Simulation summary

When the ligand transfer O* + POCl3 → O-POCl2* + Cl*, which hands Cl to a top Mo atom (originally bonded to 6 O) on clean α-MoO3(010) (lateral cell area of 1.29 nm²) is calculated with r²SCAN+rVV10 (remark: the slab may be too thin), the product-state length of the new Cl-Mo bond is 2.32 Å and the product-state length of the new P-O bond is 1.57 Å.